DFT results

compound	functional	remark	result
Fm-3m Cu(100) on Pm-3m VIr3(100)	r2SCAN+rVV10	-	interfacial work of separation 4.19 J/m²; closest atomic contact across the interface 2.39 Å; V$_{CPD}$ -0.720 eV
film of hexagonal Cr$_{2}$AlC (0001) on cubic BAs (110)	r2SCAN+rVV10	this method failed a lab check: work of separation	interfacial work of separation 3.48 J/m²